DFT-LDA predicts that tetragonal HfCdGa2 in P4/mmm has an energy of formation of -0.35 eV/atom. OFR2 gives monoclinic Y5Ge in C2/m (remark: doubtful: it includes the strain energy of another functional's geometry) an energy of formation of -0.17 eV/atom. HSE06 hybrid DFT gives HgSnBi2 in I-42d (remark: doubtful: it includes the strain energy of another functional's geometry) an energy of formation of 0.08 eV/atom. r2SCAN+D3(BJ) predicts that rhombohedral PtSn2Se6 in R-3 has an energy of formation of -0.47 eV/atom. DFT-LDA predicts that monoclinic Cd4SSe3 in Cm (remark: doubtful: it includes the strain energy of another functional's geometry) has an energy of formation of -0.55 eV/atom. HSE06 hybrid DFT predicts that monoclinic LiSn2I5 in C2 has an energy of formation of -0.78 eV/atom. DFT-LDA gives tetragonal YMoSi in P4/nmm (remark: doubtful: it includes the strain energy of another functional's geometry) an energy of formation of -0.55 eV/atom. r2SCAN meta-GGA predicts that monoclinic HgMgZn2SeTe3 in Pm has an energy of formation of -0.61 eV/atom.